We ran r²SCAN+rVV10 on Pb2Sn2TeSSe2 (Cm) (2 + 2 superlattice) and found that its directionally averaged hole effective mass (harmonic mean) is 0.212 m₀.

When CoNiSi2 (P21/m) (4 + 4 superlattice) is calculated with PET-OMat-S (machine-learned potential), the volume is 11.4 Å³ per atom.

We ran r²SCAN on CoMnRu4Sb2 (P4/mmm, tetragonal) ((2,2) superlattice) (remark: not the ground state) and found that its magnetization M is 0.76 μB per atom.

When K2NbO6Ta (R3m, rhombohedral) ((1,1) superlattice) is calculated with HSE06+BSE, the EB of the lowest-lying direct exciton is 0.517 eV, the optical reflectivity at a wavelength of 589 nm is 16.39 % and the refractive index at 589 nm is 2.361. In the lab, KTa0.5Nb0.5O3 (alloy) shows a refractive index of 2.275 (film, at 488 nm).

We ran r²SCAN on AuO (C2/m) and found that its strong optical absorption onset E_onset at 10 μm⁻¹ is 0.717 eV, its optical reflectivity at a wavelength of 589 nm is 37.29 %, its refractive index at 589 nm is 3.338, its Im(ñ) at 589 nm is 1.572, its refractive index at 193 nm is 1.934 and its Im(ñ) at 193 nm is 1.451.

We ran PBEsol+DMFT on AsCaHMn (P4/nmm, tetragonal) and found that its theoretical band gap Eg is 0.00 eV.

When CdHgC2N4 (R-3m) (1 + 1 superlattice) is calculated with LDA, the theoretical band gap Eg is 1.34 eV.

We ran MN15-L on LiMgIr4Sn4 (Pmm2) (1 + 1 superlattice) and found that its theoretical band gap Eg is 0.00 eV.

When CoPtRhW (Pma2, orthorhombic) ((2,2) superlattice) is calculated with HISS, the near-Fermi-level density of states (DOS, window half-width ≈ 0.4 eV) is 0.434 states/eV per atom, the electron spin polarization in an energy window around EF is 5.68 % and the largest single-site spin moment (m_max) is 2.197 μ_B.

When Cu2GdLuSi2 (P-3m1, trigonal) ((1,1) superlattice) is calculated with MACE-MPA-0 (machine-learned potential), the formation enthalpy is -0.66 eV/atom.

When TaTi (P-6m2, hexagonal) ((3,3) superlattice) is calculated with vdW-DF3-opt1, the near-Fermi-level density of states (DOS, window half-width ≈ 0.4 eV) is 1.368 states/eV per atom.

When cubic antiperovskite OSiSr3 (Pm-3m, cubic) is calculated with N12, the formation enthalpy is -1.17 eV/atom.

We ran PBEsol+D3(BJ) on AgAuCuI4 (I-4, tetragonal) and found that its near-Fermi-level density of states (DOS, window half-width ≈ 0.4 eV) is 0.720 states/eV per atom.

When a sheet of NiO2 (two layers, turned 180°, O over Ni) is calculated with HSE06+D3, the valence band maximum below the vacuum level is 9.69 eV.

When Pb3Se4Sn (Pmm2, orthorhombic) is calculated with r²SCAN, the theoretical band gap Eg is 0.27 eV.

We ran PET-OMAD-S (machine-learned potential) on Cu4Ge2Se3S3 (Pmm2) (2 + 2 superlattice) and found that its formation enthalpy is -0.29 eV/atom.

When Al3Ta2 (C2/m, monoclinic) is calculated with PET-OMat-S (machine-learned potential), the formation enthalpy is -0.22 eV/atom. In the lab, Al3Ta2 (phase not stated) shows a formation enthalpy of -94.6 kJ/mol (298 K, Knudsen effusion mass spectrometry).

When BaLaNO (R3m) is calculated with GGA-PBEsol, the formation enthalpy is -1.99 eV/atom.

When AuMgY2 (Fm-3m, cubic) is calculated with GGA-PBEsol, the volume is 23.8 Å³ per atom.

We ran r²SCAN on FSeY (C2/m, monoclinic) and found that its theoretical band gap Eg is 2.84 eV.

When YBiIn2O6 (P-3m1) (1 + 1 superlattice) is calculated with LDA, the directionally averaged hole effective mass (harmonic mean) is 1.671 m₀.

We ran PET-OMAD-S (machine-learned potential) on AgBi (Pmma) and found that its formation enthalpy is 0.04 eV/atom.

When TaRu2In (Fm-3m) is calculated with r²SCAN+rVV10, the near-Fermi-level density of states (DOS, window half-width ≈ 0.4 eV) is 0.240 states/eV per atom.

When ZrTiIr6 (Fm-3m) (1 + 1 superlattice) is calculated with revTPSS, the near-Fermi-level density of states (DOS, window half-width ≈ 0.4 eV) is 0.737 states/eV per atom.